## TiV5B8 (space group P-4m2)
r2SCAN results
resistivity ρ at 300 K: 15.1 micro-ohm cm

## Ag2SiTe2Se (space group Cmc21)
HSEsol results
magnetic moment per atom: 0.00 μB/atom

## Hf3ZrNb2Al2 (11-20) (space group P-6m2)
r2SCAN results
remark: perhaps lowered by a distortion
surface energy: 1.83 J/m^2

## SrGe4O9 (space group P321)
HSE06 results
theoretical smallest valence-to-conduction band separation at the same k-point: 5.22 eV
D_calc: 4.84 g/cm3
decomposition energy (negative if stable): -18 meV per atom

## SrCuPF (space group P4/nmm)
r2SCAN results
volume: 17.1 Å³/atom

## VMn2Co3Ge3 (space group Pnma)
r2SCAN results
D_calc: 7.89 g/cm3
decomposition energy (negative if stable): 58 meV per atom
cohesive energy: 4.33 eV per atom
DOS at the Fermi level: 0.39 per eV per atom

## Ga26O3N21 (space group Pm), wavelength: 555, thickness: 200
r2SCAN, from the optical spectrum results
free-carrier plasma frequency ω_p: 2.02 eV

## Y5Mo2O12 (space group C2)
r2SCAN+U results
ΔH_f: -3.35 eV per atom